Simulation summary

At the r2SCAN+rVV10 level, a neutral V_Ra center in RaBi₂Te₄ (Pnma, No. 62) (Ra-rich) shows a formation enthalpy of 5.53 eV.

At the DFT (r2SCAN) level, a neutral V_O center in Bi₃PtGe₂O₁₁ (P222, No. 16) (O-rich) shows a formation enthalpy of 0.55 eV.

According to DFT (r2SCAN), a neutral N vacancy in BeSiN2 (Pmc21) (N-rich) has a formation enthalpy of 6.27 eV.

At the r2SCAN+rVV10 level, a neutral Ag vacancy in TlAg2InS4 (I-4) (Ag-rich) shows a formation enthalpy of 0.96 eV.

According to r2SCAN+rVV10, a neutral V_Sr center in SrAs₃ (C2/m, No. 12) (Sr-rich) has a formation enthalpy of 3.89 eV.

According to r2SCAN+U, a neutral Ti vacancy in Sc3TiO6 (Ia-3) (Ti-rich) has a formation enthalpy of 3.81 eV.

According to r2SCAN+U, a neutral V_O center in MnSb₂O₆ (P321, No. 150) (O-rich) has a formation enthalpy of 3.69 eV.

At the r2SCAN+rVV10 level, a neutral V_Ag center in AgHgCd₂InTeS₄ (C222₁, No. 20) (Ag-rich) shows a formation enthalpy of 1.03 eV.

At the DFT (r2SCAN) level, a neutral V_Ni center in Hf₃NiPt₂ (C2/c, No. 15) (Ni-rich) shows a formation enthalpy of 2.00 eV.

According to DFT (r2SCAN), a neutral V_O center in cubic BaSnO₃ (Pm-3m, No. 221) (O-rich) has a formation enthalpy of 4.41 eV.

According to DFT (r2SCAN), a neutral V_O center in SrLa₂Al₃O₉ (P-3m1, No. 164) (O-rich) has a formation enthalpy of 0.26 eV.

According to DFT (r2SCAN), a neutral V_O center in Y₃AuO₆ (P-1, No. 2) (O-rich) has a formation enthalpy of 2.70 eV.

According to DFT (r2SCAN), a neutral V_Ga center in Ta₆RhGa (Pm-3, No. 200) (Ga-rich) has a formation enthalpy of 3.89 eV.

According to DFT (r2SCAN), a neutral V_Fe center in Fe₄Ni₅Pt₃ (Pmmm, No. 47) (Fe-rich) has a formation enthalpy of 1.48 eV.

At the DFT (r2SCAN) level, a neutral Vac_O center in V₆O₁₃ (C2/m, No. 12) (O-rich) shows a formation enthalpy of 2.90 eV.

At the DFT (r2SCAN) level, a neutral Al vacancy in Ti2W2AlC3 (P63/mmc) (Al-rich) shows a formation enthalpy of 1.70 eV.

According to r2SCAN+rVV10, a neutral O vacancy in BaAg2O2 (I41/amd) (O-rich) has a formation enthalpy of 3.01 eV.

At the r2SCAN+rVV10 level, a neutral V_Bi center in Bi₂Te₃ (R-3m, No. 166) (Bi-rich) shows a formation enthalpy of 2.75 eV.

According to DFT (r2SCAN), a neutral V_Ga center in CaGaN (P4/nmm, No. 129) (Ga-rich) has a formation enthalpy of 2.68 eV.

At the DFT (r2SCAN) level, a neutral Fe vacancy in Ti2FeCo3GaGe (P3m1) (Fe-rich) shows a formation enthalpy of 0.64 eV.

According to DFT (r2SCAN), a neutral V_O center in Ba₇Ta₈O₂₄ (Pm-3m, No. 221) (O-rich) has a formation enthalpy of 6.92 eV.

According to DFT (r2SCAN), a neutral N vacancy in Hf7Nb2N9 (Fm-3m) (N-rich) has a formation enthalpy of 0.02 eV.

At the DFT (r2SCAN) level, a neutral V_S center in Y₂CdS₄ thiospinel (S-rich) shows a formation enthalpy of 3.86 eV.

According to DFT (r2SCAN), a neutral V_O center in DyTm₃O₆ (R3, No. 146) (O-rich) has a formation enthalpy of 7.30 eV.

According to r2SCAN+rVV10, a neutral V_Bi center in ordered Na₀.₅Li₀.₅BiTeSe (R-3m, No. 166) (Bi-rich) has a formation enthalpy of 2.92 eV.

At the DFT (r2SCAN) level, a neutral N vacancy in Ca5Al2Si2N8 (Pbcn) (N-rich) shows a formation enthalpy of 4.45 eV.

At the r2SCAN+rVV10 level, a neutral V_Se center in PbLa₂Se₄ (I-42d, No. 122) (Se-rich) shows a formation enthalpy of 3.56 eV.

According to DFT (r2SCAN), a neutral V_O center in zircon-type ScAsO₄ (I4₁/amd, No. 141) (O-rich) has a formation enthalpy of 2.69 eV.

At the r2SCAN+rVV10 level, a neutral Te vacancy in Mg7Zn2As2Te6 (P-4m2) (Te-rich) shows a formation enthalpy of 3.53 eV.

According to r2SCAN+U, a neutral V_Sn center in K₁₈Ni₁₀Sn₁₁O₄₀ (P1, No. 1) (Sn-rich) has a formation enthalpy of 1.35 eV.

According to r2SCAN+rVV10, a neutral V_Te center in K₉Hg₅TlTe₅ (I-4, No. 82) (Te-rich) has a formation enthalpy of 3.37 eV.

At the DFT (r2SCAN) level, a neutral V_N center in MnTi₂N₃ (Cm, No. 8) (N-rich) shows a formation enthalpy of 1.10 eV.